At the rev-vdW-DF2 level, adsorbed TaF2 on ε-TaN(10-11) (N termination) shows a shortest bond from adsorbate Ta to surface N of 1.95 Å, a shortest bond from adsorbate Ta to surface Ta of 2.82 Å, a shortest bond from adsorbate F to surface Ta of 2.10 Å and a longest Ta-F bond length within the adsorbate of 2.09 Å.